{"formula": "Ga5Al3Sb2As6", "sg": "Amm2", "xc": "PBEsol", "formation energy [eV/atom]": -0.3}
{"formula": "Ca2AlC4", "sg": "I4/mmm", "xc": "RPA@r²SCAN", "formation energy [eV/atom]": 1.2}
{"formula": "LiCu3O2", "sg": "P2", "xc": "MACE-MPA-0+D3(BJ) (machine-learned potential)", "formation energy [eV/atom]": -0.8}
{"formula": "CaVO2", "sg": "R-3m", "xc": "MS-B86bl", "remark": "not the ground state; doubtful: it includes the strain energy of another functional's geometry", "formation energy [eV/atom]": -2.3}
{"formula": "In4GeSb2Te", "sg": "I-42m", "xc": "PBEsol", "formation energy [eV/atom]": -0.1}
{"formula": "SrZn2GaGe", "sg": "I4mm", "xc": "PET-OMAD-S (machine-learned potential)", "formation energy [eV/atom]": -0.4}
{"formula": "AlCo6P4", "sg": "P-6m2", "xc": "LDA", "formation energy [eV/atom]": -0.7}
{"formula": "Sc2S2Se", "sg": "Immm", "xc": "RPA@r²SCAN", "formation energy [eV/atom]": -2.1}
{"formula": "In2AlP2As", "sg": "Cm", "xc": "SevenNet-l3i5+D3(BJ) (machine-learned potential)", "formation energy [eV/atom]": -0.3}
{"formula": "Y3AgAl5", "sg": "P-62m", "xc": "PBEsol", "formation energy [eV/atom]": -0.5}
{"formula": "ZnZr2Ti", "sg": "P4/mmm", "xc": "WC", "formation energy [eV/atom]": -0.1}
{"formula": "Bi3S3O2", "sg": "I4/mmm", "xc": "LDA", "remark": "doubtful: it includes the strain energy of another functional's geometry", "formation energy [eV/atom]": -0.9}